First-principles data

α-Li3AlH6 was studied in the RPA on a reaction (on r2SCAN's orbitals), where its mean ΔE_RPA for complete H2 loss equals 0.98 eV per molecule.
Ca2RuH6 in Fm-3m, No. 225 was studied in the RPA on a reaction (on r2SCAN's orbitals), where its mean ΔE_RPA for complete H2 loss equals 1.87 eV per molecule.
Within the RPA on a reaction (on r2SCAN's orbitals, with some energies from r2SCAN), Li2MgH4 in Cmmm, No. 65 (reaction: emptying_H2) (remark: from its rivals) is found to have a mean ΔE_RPA for complete H2 loss of 1.33 eV per molecule.